Simulation summary

wurtzite zinc oxide, vacancy–In defect pair (VZn–InZn), lowest-energy configuration for each charge state by hybrid DFT (HSE06) (remark: not checked against measurements) => ΔEf (q = 0) at a hydrostatic volume change ΔV/V0 = -1.5% 95 meV, ΔEf (q = 0) at a hydrostatic volume change ΔV/V0 = +1.5% -116 meV, strain-induced shift in formation energy under -2% in-plane biaxial strain on (001), charge state q = 0 203 meV, strain-induced shift in formation energy under +2% in-plane biaxial strain on (001), charge state q = 0 -327 meV, formation energy at -1% strain under [100] uniaxial stress relative to the unstrained crystal, charge state 0, energetically most favourable orientation 29 meV, formation energy at +1% strain under [100] uniaxial stress relative to the unstrained crystal, charge state 0, energetically most favourable orientation -44 meV
monoclinic hafnium oxide (P2_1/c), vacancy–S defect pair (VO–SO), lowest-energy configuration for each charge state by hybrid DFT (HSE06) (remark: not checked against measurements) => ΔEf (q = 0) at a hydrostatic volume change ΔV/V0 = -1.5% 44 meV, ΔEf (q = 0) at a hydrostatic volume change ΔV/V0 = +1.5% -54 meV, strain-induced shift in formation energy under -2% in-plane biaxial strain on (001), charge state q = 0 485 meV, strain-induced shift in formation energy under +2% in-plane biaxial strain on (001), charge state q = 0 -496 meV, change in defect formation energy at -1% strain under uniaxial stress along [100], charge state 0 14 meV, change in defect formation energy at +1% strain under uniaxial stress along [100], charge state 0 -23 meV
zinc-blende AlAs (F-43m), Si on Al's site next to Te on As's site, in its lowest form at each charge by hybrid DFT (HSE06) (remark: the pair may not be bound; not checked against measurements) => change in defect formation energy at -1.5% volumetric strain under hydrostatic deformation, charge state +2, Fermi level at the VBM 62 meV, change in defect formation energy at +1.5% volumetric strain under hydrostatic deformation, charge state +2, Fermi level at the VBM -58 meV, ΔEf at -2% biaxial strain in the (001) plane, lowest-energy defect orientation, q = +2, EF = E_VBM 232 meV, ΔEf at +2% biaxial strain in the (001) plane, lowest-energy defect orientation, q = +2, EF = E_VBM 169 meV, formation energy at -1% strain under [110] uniaxial stress relative to the unstrained crystal, charge state +2, energetically most favourable orientation, Fermi level at the valence band maximum 140 meV, formation energy at +1% strain under [110] uniaxial stress relative to the unstrained crystal, charge state +2, energetically most favourable orientation, Fermi level at the valence band maximum 38 meV
diamond cubic silicon, Cr–Au defect pair (Cr_i–Au_Si), lowest-energy configuration for each charge state by hybrid DFT (HSE06) (remark: the spin is unsure) => change in defect formation energy at -1.5% volumetric strain under hydrostatic deformation, charge state +1, Fermi level at the VBM 103 meV, change in defect formation energy at +1.5% volumetric strain under hydrostatic deformation, charge state +1, Fermi level at the VBM -100 meV, ΔEf at -2% biaxial strain in the (001) plane, lowest-energy defect orientation, q = +1, EF = E_VBM 240 meV, ΔEf at +2% biaxial strain in the (001) plane, lowest-energy defect orientation, q = +1, EF = E_VBM -25 meV, formation energy at -1% strain under [110] uniaxial stress relative to the unstrained crystal, charge state +1, energetically most favourable orientation, Fermi level at the valence band maximum 99 meV, formation energy at +1% strain under [110] uniaxial stress relative to the unstrained crystal, charge state +1, energetically most favourable orientation, Fermi level at the valence band maximum -18 meV
alpha-alumina, vacancy–Ga defect pair (VO–GaAl), lowest-energy configuration for each charge state by hybrid DFT (HSE06) (remark: the supercell may bias an open shell's anisotropy; not checked against measurements) => change in defect formation energy at -1.5% volumetric strain under hydrostatic deformation, charge state -1, Fermi level at the VBM 146 meV, change in defect formation energy at +1.5% volumetric strain under hydrostatic deformation, charge state -1, Fermi level at the VBM -155 meV, E_form(ε_biax = -2%) − E_form(ε_biax = 0), (001) plane, q = -1, EF = EV -2 meV, E_form(ε_biax = +2%) − E_form(ε_biax = 0), (001) plane, q = -1, EF = EV -432 meV, formation energy at -1% strain under [100] uniaxial stress relative to the unstrained crystal, charge state -1, energetically most favourable orientation, Fermi level at the valence band maximum -63 meV, formation energy at +1% strain under [100] uniaxial stress relative to the unstrained crystal, charge state -1, energetically most favourable orientation, Fermi level at the valence band maximum -120 meV
diamond-cubic germanium (Fd-3m), Sb–In defect pair (SbGe–InGe), lowest-energy configuration for each charge state by hybrid DFT (HSE06) => ΔEf (q = 0) at a hydrostatic volume change ΔV/V0 = -1.5% 152 meV, ΔEf (q = 0) at a hydrostatic volume change ΔV/V0 = +1.5% -147 meV, change in defect formation energy at -2% biaxial strain in the (001) plane, most favorable orientation, charge state 0 262 meV, change in defect formation energy at +2% biaxial strain in the (001) plane, most favorable orientation, charge state 0 -257 meV, formation energy at -1% strain under [110] uniaxial stress relative to the unstrained crystal, charge state 0, energetically most favourable orientation 60 meV, formation energy at +1% strain under [110] uniaxial stress relative to the unstrained crystal, charge state 0, energetically most favourable orientation -67 meV
zinc-blende ZnSe (F-43m), P at the Se position (PSe), lowest-energy configuration for each charge state by hybrid DFT (HSE06) (remark: not checked against measurements) => ΔEf (q = 0) at a hydrostatic volume change ΔV/V0 = -1.5% -22 meV, change in defect formation energy at -2% biaxial strain in the (001) plane, most favorable orientation, charge state 0 -82 meV, formation energy at -1% strain under [110] uniaxial stress relative to the unstrained crystal, charge state 0, energetically most favourable orientation -37 meV
β-Si3N4 (P63/m), C on Si's site next to Hf on Si's site, in its lowest form at each charge by hybrid DFT (HSE06) (remark: the supercell may bias an open shell's anisotropy; not checked against measurements) => change in defect formation energy at -1.5% volumetric strain under hydrostatic deformation, charge state +1, Fermi level at the VBM 158 meV, change in defect formation energy at +1.5% volumetric strain under hydrostatic deformation, charge state +1, Fermi level at the VBM -167 meV, E_form(ε_biax = -2%) − E_form(ε_biax = 0), (001) plane, q = +1, EF = EV 422 meV, E_form(ε_biax = +2%) − E_form(ε_biax = 0), (001) plane, q = +1, EF = EV -609 meV, formation energy at -1% strain under [100] uniaxial stress relative to the unstrained crystal, charge state +1, energetically most favourable orientation, Fermi level at the valence band maximum -89 meV, formation energy at +1% strain under [100] uniaxial stress relative to the unstrained crystal, charge state +1, energetically most favourable orientation, Fermi level at the valence band maximum -222 meV
monoclinic zirconia, Ta–Sr defect pair (TaZr–SrZr), lowest-energy configuration for each charge state by hybrid DFT (HSE06) (remark: the supercell may bias an open shell's anisotropy; not checked against measurements) => change in defect formation energy at -1.5% volumetric strain under hydrostatic deformation, charge state -2, Fermi level at the VBM 202 meV, change in defect formation energy at +1.5% volumetric strain under hydrostatic deformation, charge state -2, Fermi level at the VBM -187 meV, E_form(ε_biax = -2%) − E_form(ε_biax = 0), (001) plane, q = -2, EF = EV 581 meV, E_form(ε_biax = +2%) − E_form(ε_biax = 0), (001) plane, q = -2, EF = EV -504 meV, strain-induced shift in formation energy for charge state q = -2 with EF at the valence band maximum, uniaxial stress along [100], ε = -1% 131 meV, strain-induced shift in formation energy for charge state q = -2 with EF at the valence band maximum, uniaxial stress along [100], ε = +1% -136 meV
cubic diamond (carbon), Mg–Al defect pair (MgC–AlC), lowest-energy configuration for each charge state by hybrid DFT (HSE06) => change in defect formation energy at -1.5% volumetric strain under hydrostatic deformation, charge state -1, Fermi level at the VBM 732 meV, change in defect formation energy at +1.5% volumetric strain under hydrostatic deformation, charge state -1, Fermi level at the VBM -721 meV, ΔEf at -2% biaxial strain in the (001) plane, lowest-energy defect orientation, q = -1, EF = E_VBM 1571 meV, ΔEf at +2% biaxial strain in the (001) plane, lowest-energy defect orientation, q = -1, EF = E_VBM -1950 meV, formation energy at -1% strain under [110] uniaxial stress relative to the unstrained crystal, charge state -1, energetically most favourable orientation, Fermi level at the valence band maximum 201 meV, formation energy at +1% strain under [110] uniaxial stress relative to the unstrained crystal, charge state -1, energetically most favourable orientation, Fermi level at the valence band maximum -648 meV
wurtzite GaN (P63mc), Fe on Ga's site next to Zn on Ga's site, in its lowest form at each charge by hybrid DFT (HSE06) (remark: not checked against measurements) => change in defect formation energy at -1.5% volumetric strain under hydrostatic deformation, charge state -1, Fermi level at the VBM 55 meV, change in defect formation energy at +1.5% volumetric strain under hydrostatic deformation, charge state -1, Fermi level at the VBM -56 meV, E_form(ε_biax = -2%) − E_form(ε_biax = 0), (001) plane, q = -1, EF = EV 46 meV, E_form(ε_biax = +2%) − E_form(ε_biax = 0), (001) plane, q = -1, EF = EV -226 meV, formation energy at -1% strain under [100] uniaxial stress relative to the unstrained crystal, charge state -1, energetically most favourable orientation, Fermi level at the valence band maximum -28 meV, formation energy at +1% strain under [100] uniaxial stress relative to the unstrained crystal, charge state -1, energetically most favourable orientation, Fermi level at the valence band maximum -51 meV
face-centered cubic gold, Zr at a substitutional site (ZrAu) by DFT (PBEsol) (remark: this method missed its lab check) => hydrostatic strain-induced shift in formation energy at ΔV/V = -1.5% 60 meV, hydrostatic strain-induced shift in formation energy at ΔV/V = +1.5% -57 meV, E_f(ε) − E_f(0) for biaxial strain ε = -2% in the (111) plane 2 meV, E_f(ε) − E_f(0) for biaxial strain ε = +2% in the (111) plane -84 meV, formation energy relative to the unstrained crystal at -1% strain under [100] uniaxial stress -2 meV, formation energy relative to the unstrained crystal at +1% strain under [100] uniaxial stress -8 meV
rock-salt tantalum carbide, P at the Ta position (PTa) by DFT (PBEsol) (remark: not checked against measurements) => hydrostatic strain-induced shift in formation energy at ΔV/V = -1.5% -110 meV, hydrostatic strain-induced shift in formation energy at ΔV/V = +1.5% 97 meV, E_f(ε) − E_f(0) for biaxial strain ε = -2% in the (001) plane -312 meV, E_f(ε) − E_f(0) for biaxial strain ε = +2% in the (001) plane 177 meV, formation energy relative to the unstrained crystal at -1% strain under [100] uniaxial stress -57 meV, formation energy relative to the unstrained crystal at +1% strain under [100] uniaxial stress 42 meV
ferrite (iron), Rh at a substitutional site (RhFe) by RPBE (remark: this method missed its lab check) => hydrostatic strain-induced shift in formation energy at ΔV/V = -1.5% 109 meV, hydrostatic strain-induced shift in formation energy at ΔV/V = +1.5% -105 meV, E_f(ε) − E_f(0) for biaxial strain ε = -2% in the (110) plane 179 meV, E_f(ε) − E_f(0) for biaxial strain ε = +2% in the (110) plane -143 meV, formation energy relative to the unstrained crystal at -1% strain under [100] uniaxial stress 22 meV, formation energy relative to the unstrained crystal at +1% strain under [100] uniaxial stress -21 meV
zinc-blende GaSb (F-43m), Si on Sb's site next to interstitial H, in its lowest form at each charge by hybrid DFT (HSE06) (remark: not checked against measurements) => ΔEf (q = 0) at a hydrostatic volume change ΔV/V0 = -1.5% -11 meV, ΔEf (q = 0) at a hydrostatic volume change ΔV/V0 = +1.5% 10 meV, change in defect formation energy at -2% biaxial strain in the (001) plane, most favorable orientation, charge state 0 -20 meV, change in defect formation energy at +2% biaxial strain in the (001) plane, most favorable orientation, charge state 0 13 meV, formation energy at -1% strain under [110] uniaxial stress relative to the unstrained crystal, charge state 0, energetically most favourable orientation -14 meV, formation energy at +1% strain under [110] uniaxial stress relative to the unstrained crystal, charge state 0, energetically most favourable orientation -7 meV
c-boron nitride, Be–Be defect pair (BeB–BeB), lowest-energy configuration for each charge state by hybrid DFT (HSE06) (remark: the pair may not be bound; not checked against measurements) => change in defect formation energy at -1.5% volumetric strain under hydrostatic deformation, charge state -2, Fermi level at the VBM 221 meV, change in defect formation energy at +1.5% volumetric strain under hydrostatic deformation, charge state -2, Fermi level at the VBM -223 meV, ΔEf at -2% biaxial strain in the (001) plane, lowest-energy defect orientation, q = -2, EF = E_VBM 194 meV, ΔEf at +2% biaxial strain in the (001) plane, lowest-energy defect orientation, q = -2, EF = E_VBM -865 meV, formation energy at -1% strain under [110] uniaxial stress relative to the unstrained crystal, charge state -2, energetically most favourable orientation, Fermi level at the valence band maximum -8 meV, formation energy at +1% strain under [110] uniaxial stress relative to the unstrained crystal, charge state -2, energetically most favourable orientation, Fermi level at the valence band maximum -217 meV